DFT results

| formula | case | theory | shortest H–Ta bond length between adsorbate and surface [angstrom] |
|---|---|---|---|
| atomic hydrogen adsorbed on the Al-terminated (110) surface of Al3Ta with 17.9 preadsorbed tantalum atoms per nm² | simulation cell of 1.4 nm² in the surface plane | rev-vdW-DF2 | 1.96 |